DFT results

| Crystal | Symmetry | Case | Method | B_0 [GPa] |
|---|---|---|---|---|
| BaLaF5 | C2/c | - | r²SCAN | 65 |
| ordered Hf0.5Zr2.5N2 | No. 12 | - | r²SCAN | 192 |
| ordered Hf0.8Ti0.2C | No. 166 | - | r²SCAN | 246 |
| PbRuF6 | No. 2 | - | r²SCAN | 30 |
| WFe2 | No. 139 | - | r²SCAN | 232 |
| Mn3B2 | No. 127 | - | r²SCAN | 248 |
| Hf4C3P | No. 166 | - | r²SCAN | 214 |
| MnFe2B4 | Immm | no spin | r2SCAN+rVV10 | 322 |
| KGeP | No. 186 | - | r²SCAN | 40 |
| ScFe3Co8Ga4 | R-3m | - | r²SCAN | 181 |
| Sr4Fe6O13 | No. 45 | - | r2SCAN+U | 126 |
| Fe3C-type Pd3Si | - | - | r²SCAN | 175 |